crystal	space group	theory	remark	alloy formation enthalpy from the P1 parent compounds Cu2HgSnS2Se2 and Ag2HgSnS2Se2 [meV/atom]
CuAgHgSnS2Se2	P1	GGA-PBEsol	-	3.842
Cu3AgHg2Sn2S4Se4	P1	HSE06 hybrid DFT	doubtful: it includes the strain energy of another functional's geometry	8.996